[r2SCAN] Sn5GeSi5C (space group Cm): average nearest-neighbor distance for tin atoms = 2.456 Å, average nearest-neighbor distance for germanium atoms = 2.075 Å